Simulation summary

AgCu2I2Br2 (space group Cmm2), m/n superlattice, m = 1, n = 1 by PET-MAD-S 1.6 (machine-learned potential) -> formation enthalpy -0.45 eV atom⁻¹